Calculated properties

optB88-vdW//rev-vdW-DF2 predicts that the loss of one H atom from adsorbed BH3 to the Mo(110) surface, leaving BH2* and H*, at an iodine precoverage of 6.2 atoms per nm² (periodic surface cell of 1.12 square nanometres) (remark: the same calculation in rev-vdW-DF2 missed its lab check on clean surfaces' barriers) has a forward barrier E_a,fwd, referenced to the adsorbed reactant of 0.23 eV, a reverse activation barrier from the separately adsorbed products of 0.55 eV and a transition-state destabilization relative to the clean surface, both energies referenced to the gas (positive = less stable) of 0.78 eV.
RPBE//rev-vdW-DF2 predicts that the reaction NH3* → NH2* + H* on Rh(111) precovered with 11.9 O per nm² (1.01 nm² cell) has a forward barrier E_a,fwd, referenced to the adsorbed reactant of 2.24 eV, a reverse activation barrier from the separately adsorbed products of 0.67 eV, a TS energy vs. gas-phase reactant of 1.39 eV and a transition-state destabilization relative to the clean surface, both energies referenced to the gas (positive = less stable) of 0.46 eV.
RPBE//rev-vdW-DF2 gives the reaction CH3OH* → CH2OH* + H* on Ru(0001) precovered with 2.9 PF3 per nm² (1.02 nm² cell) a forward barrier E_a,fwd, referenced to the adsorbed reactant of 0.98 eV, a reverse activation barrier from the separately adsorbed products of 0.75 eV and a transition-state destabilization relative to the clean surface, both energies referenced to the gas (positive = less stable) of 0.01 eV.
r2SCAN+rVV10//rev-vdW-DF2 predicts that the elementary reaction AlCpCl2* → AlCl2* + (Cp)* at the Al/Ru-terminated (110) face of RuAl (remark: the same calculation in rev-vdW-DF2 missed its lab check; an adsorbate's ring lies on the surface, and has nearly left its metal; the slab's lower magnetic state isn't used) has a forward barrier E_a,fwd, referenced to the adsorbed reactant of 0.51 eV.
rev-vdW-DF2 predicts that the reaction Si2Cl6* → SiCl2SiCl3* + Cl* on Ni/Si-terminated NiSi(111) precovered with 1.9 acac per nm² (1.54 nm² cell, acac: acetylacetonate) (remark: this method missed its lab check on clean surfaces' barriers) has a forward barrier E_a,fwd, referenced to the adsorbed reactant of 0.84 eV and a TS energy vs. gas-phase reactant of 0.21 eV.
RPBE//rev-vdW-DF2 gives the Ir(CHD)* → Ir(cyclo-CH2CHCHCHCHCH)* + H* step on Ir(211) (chd: 1,3-cyclohexadiene) (remark: the barrier may be far too high, as the path may not begin at the reactant's lowest pose) a forward barrier E_a,fwd, referenced to the adsorbed reactant of 0.44 eV.